Computed values

When a neutral missing Zr atom in Cd$_{2}$ZrO$_{4}$ (Fd$\bar{3}$m) (relative to the pure elements, supercell of 28 atoms) is calculated with SCAN (remark: doubtful: it includes the strain energy of another functional's geometry), the formation enthalpy is 15.4 eV.
When neutral Ti on the Nb site in TiNbCN (R3m) (relative to the pure elements, supercell of 28 atoms) is calculated with GGA-PBE (remark: doubtful: it includes the strain energy of another functional's geometry), the formation enthalpy is -1.2 eV.
When a neutral Ag vacancy in β-AgMgSb (P4/nmm) (24-atom cell, from the pure elements) is calculated with WC (remark: doubtful: it includes the strain energy of another functional's geometry), the formation enthalpy is 0.3 eV.
We ran r2SCAN+rVV10 on a neutral missing F atom in CoTiF$_{6}$ (Fm$\bar{3}$m) (relative to the pure elements, supercell of 32 atoms) (remark: not the ground state; doubtful: it includes the strain energy of another functional's geometry) and found that its formation enthalpy is 3.8 eV.
When a neutral S-on-Se antisite (next to 2 Hf and 1 Zr) in HfZrS2Se2 (Pm) (24-atom cell, from the pure elements) is calculated with GGA-PBE (remark: doubtful: it includes the strain energy of another functional's geometry), the formation enthalpy is -0.4 eV.
We ran DFT-LDA on a neutral missing Bi atom (site 1 of 2) in a sheet of Bi$_{2}$InSbTe$_{6}$ (relative to the pure elements, supercell of 20 atoms) (remark: doubtful: it includes the strain energy of another functional's geometry) and found that its formation enthalpy is 2.0 eV.
When a neutral F vacancy (4-fold site) in BaSrF4 (R-3m) (24-atom cell, from the pure elements) is calculated with SevenNet-l3i5+D3(BJ) (machine-learned potential), the formation enthalpy is 6.2 eV.
When a neutral missing Si atom (site 6 of 12) in GeSi$_{3}$ (P3m1) (in the silicon-rich limit, using a cell of 48 atoms) is calculated with GGA-PBE (remark: doubtful: it includes the strain energy of another functional's geometry), the formation enthalpy is 3.2 eV.
We ran MACE-MPA-0 (machine-learned potential) on a neutral Al-on-Mo antisite in NbMoAl10 (R-3) (48-atom cell, from the pure elements) and found that its formation enthalpy is 2.3 eV.
We ran rSCAN on the neutral Si self-interstitial in alpha-cristobalite SiO$_{2}$ (P4$_{3}$2$_{1}$2) (in the silicon-rich limit, using a cell of 24 atoms) (remark: doubtful: it includes the strain energy of another functional's geometry) and found that its formation enthalpy is 5.1 eV.
When a neutral S-on-Se antisite in a sheet of GeSSe (36-atom cell, from the pure elements) is calculated with DFT-LDA, the formation enthalpy is -0.5 eV.
We ran PET-OMat-S (machine-learned potential) on a neutral H interstitial defect in WSiC$_{2}$ (P6$_{3}$mc) (relative to the pure elements, supercell of 32 atoms) and found that its formation enthalpy is -0.1 eV.
We ran PET-OMat-S (machine-learned potential) on neutral Nb on the Li site (site 1 of 2) in Li$_{2}$TaNbO$_{6}$ (R3) (relative to the pure elements, supercell of 40 atoms) and found that its formation enthalpy is 2.5 eV.
When a neutral missing N atom in rock-salt ZrN (Fm$\bar{3}$m) (in the nitrogen-rich limit, using a cell of 54 atoms) is calculated with PET-OMAD-S (machine-learned potential), the formation enthalpy is 3.2 eV.
We ran GGA-PBE on a neutral missing Nb atom (site 2 of 2) in Ta$_{2}$Nb$_{3}$N$_{5}$ (P$\bar{6}$m2) (relative to the pure elements, supercell of 40 atoms) and found that its formation enthalpy is 3.6 eV.
We ran LAK on neutral Al on the As site (next to 4 In) in In$_{2}$GaAl$_{2}$As$_{5}$ (Cm) (relative to the pure elements, supercell of 30 atoms) (remark: doubtful: it includes the strain energy of another functional's geometry) and found that its formation enthalpy is 2.8 eV.